At the SevenNet-l3i5 (machine-learned potential) level, Sr₄YSc₇O₁₆ (Pm, no. 6) shows an energy relative to the composition-weighted average of SrY₂O₄ and SrSc₂O₄ in their Pnma forms of 9.923 meV per atom.